Computed values

| Formula | Case | Functional | Result |
|---|---|---|---|
| [MoOF4(HF)] in water | distorted octahedral singlet complex | B3LYP-D4/C-PCM with no outer waters | interatomic distance between bonded molybdenum and fluorine atoms 1.862 angstrom; bond length from Mo to HF 2.510 Å; r(Mo-oxo) 1.647 angstrom |
| [MoF2(H2O)4]+ in water | S = 3/2 state in an octahedral environment | B3LYP-D4/C-PCM with no outer waters | interatomic distance between bonded molybdenum and fluorine atoms 1.988 angstrom; shortest molybdenum–water bond length 2.171 angstrom; max. molybdenum–water bond length r(Mo–Ow) 2.200 angstrom |